Computed values

intermetallic SrIrPd (space group Imma), in the SrIrNi lattice; AM05; density of states N(E) averaged over approximately E_F ± 0.2 eV: 0.582 states/eV per atom
hafnium zirconium cadmium carbide HfZrCdC (space group Amm2); r2SCAN; density of states N(E) averaged over approximately E_F ± 0.2 eV: 0.334 states/eV per atom